Q: What does DFT (PBEsol) give for C15 Laves phase BaPd2 (under biaxial strain of +1.6% in the (001) plane) (remark: doubtful)?
A: The density of states within about 0.2 eV of the Fermi energy is 0.230 states/eV per atom.